{"formula": "formation of Ta(CH3)2(NH2)Cl2* and CH4* from Ta(CH3)3(NH2)Cl2* and H* on the nitrogen-terminated (10-11) facet of ε-TaN", "xc": "harmonic transition-state theory on optB88-vdW//rev-vdW-DF2", "remark": "the same calculation in rev-vdW-DF2 missed its lab check on barriers; a bond is so stretched that an adsorbate may be little more than its pieces; the barrier may be far too high, as the path may not begin at the reactant's lowest pose; the path may not begin at the reactant's pose; no saddle, as the path falls straight to the products", "log10 k_b (s⁻¹ per site, unit coverages) at 300 °C": -10.6}
{"formula": "P42/nmc-phase HfO2 whose cation sites are 6.25% Gd and whose O sites are 1.56% vacant, the vacancies compensating the dopant", "case": "clamped to the polar phase's (111) plane at -3% biaxial strain, in its own lowest orientation, one quasi-random Hf30Gd2O63 cell", "xc": "r2SCAN", "remark": "the same calculation in r2SCAN+rVV10 missed its lab check; the tetragonal cell is distorted, and is tetragonal only on average", "energy relative to the polar orthorhombic Pca2_1 film [meV per formula unit]": -29.2}